Calculated properties

Calculations on monoclinic Ca2NiSi2 in C2/m, monoclinic with DFT (r2SCAN) yield a reflectivity (450 nm) of 42 %, a reflectivity (550 nm) of 49 %, a reflectivity (633 nm) of 44 % and a reflectivity (650 nm) of 43 %.